{"formula": "Lu2Sc2Si3", "sg": "P-6m2", "case": "at 2 GPa", "xc": "WC", "density of states within about 0.2 eV of the Fermi level [states/eV per atom]": 0.679}
{"formula": "AlB2-type NbB2", "sg": "P6/mmm", "xc": "PBE", "bulk modulus [GPa]": 288}
{"formula": "Ta4OsFe2Ir", "sg": "R-3m", "case": "-2.4% uniaxial strain along [0001]", "xc": "PBEsol", "net moment [μB per atom]": 0.4}
{"formula": "TiWSi4", "sg": "Amm2", "xc": "r2SCAN", "density of states within about 0.2 eV of the Fermi level [states/eV per atom]": 0.523}